Relaxed structures from a DFT study of the reaction SiH(CH3)3* → Si(CH3)3* + H* on Mo(110) precovered with 4.5 N(CH3)2 per nm²

They can include metastable forms and reference structures, such as a clean host or a free molecule. Learned potentials proposed many of the starting structures, and made any amorphous part.

A slab (C10H30Mo64N5), relaxed in rev-vdW-DF2 with the first 32 atoms held:
109
Lattice="10.9074 0 0 -3.6358 10.2836 0 0 0 27.5" pbc="T T F"
Mo 0 0 6
Mo 2.727 0 6
Mo 5.454 0 6
Mo 8.181 0 6
Mo -0.909 2.571 6
Mo 1.818 2.571 6
Mo 4.545 2.571 6
Mo 7.272 2.571 6
Mo -1.818 5.142 6
Mo 0.909 5.142 6
Mo 3.636 5.142 6
Mo 6.363 5.142 6
Mo -2.727 7.713 6
Mo 0 7.713 6
Mo 2.727 7.713 6
Mo 5.454 7.713 6
Mo 0.909 1.285 8.226
Mo 3.636 1.285 8.226
Mo 6.363 1.285 8.226
Mo 9.089 1.285 8.226
Mo 0 3.856 8.226
Mo 2.727 3.856 8.226
Mo 5.454 3.856 8.226
Mo 8.181 3.856 8.226
Mo -0.909 6.427 8.226
Mo 1.818 6.427 8.226
Mo 4.545 6.427 8.226
Mo 7.272 6.427 8.226
Mo -1.818 8.998 8.226
Mo 0.909 8.998 8.226
Mo 3.636 8.998 8.226
Mo 6.363 8.998 8.226
Mo 7.255 2.587 10.446
Mo -1.799 5.143 10.447
Mo 3.652 5.127 10.441
Mo 6.35 5.153 10.437
Mo -2.719 7.706 10.448
Mo 2.688 0.017 10.483
Mo 8.133 0.021 10.492
Mo 4.584 2.548 10.47
Mo -0.874 2.555 10.481
Mo 1.795 2.584 10.456
Mo 0.896 5.154 10.453
Mo -0.015 7.722 10.455
Mo 2.749 7.703 10.478
Mo 5.418 7.728 10.471
Mo -3.613 10.267 10.467
Mo 1.864 10.263 10.483
Mo 3.655 1.284 12.531
Mo 9.07 1.279 12.54
Mo 2.742 3.831 12.519
Mo 8.201 3.855 12.529
Mo 1.778 6.433 12.536
Mo 7.292 6.44 12.535
Mo 6.345 9.021 12.532
Mo -0.92 6.445 12.611
Mo 0.892 9.009 12.553
Mo -0.045 3.859 12.682
Mo 5.42 3.862 12.671
Mo 4.58 6.386 12.654
Mo -1.77 9.011 12.702
Mo 0.905 1.306 12.895
Mo 6.372 1.298 12.935
Mo 3.674 8.93 12.931
N 0.567 2.858 14.506
N 6.065 2.953 14.524
N 4.065 7.264 14.539
N -2.355 10.087 14.506
H 2.572 3.685 14.638
H 8.117 3.696 14.618
N 3.047 10.182 14.604
H 1.948 6.842 14.728
H 6.533 9.379 14.694
H 1.112 9.25 14.798
H 3.179 0.583 14.984
H 6.146 7.333 14.976
H 8.628 0.567 15.076
H 9.557 2.171 15.058
H 4.155 2.291 15.146
C 7.179 3.61 15.216
C 1.668 3.462 15.252
C 2.917 6.721 15.271
C 7.457 9.528 15.294
C 1.891 9.762 15.401
C 2.343 0.071 15.478
C -0.481 2.654 15.513
C 5.015 2.837 15.546
H 6.904 4.63 15.54
H 3.079 5.655 15.498
C 5.191 7.153 15.485
C 7.715 0.24 15.587
H 1.341 4.413 15.713
H 7.75 8.558 15.737
H 5.046 0.331 15.903
H -0.808 3.623 15.944
H 4.667 3.837 15.876
H 5.227 6.132 15.911
H -0.911 9.414 15.923
H 2.036 2.795 16.057
H 7.497 3.04 16.112
H 7.155 10.208 16.116
H 2.765 7.239 16.239
H 2.198 9.052 16.188
H 4.331 9.653 16.219
H 1.968 0.707 16.305
H 7.368 1.044 16.262
H -0.109 2.026 16.348
H 5.091 7.857 16.336
H 5.397 2.316 16.448
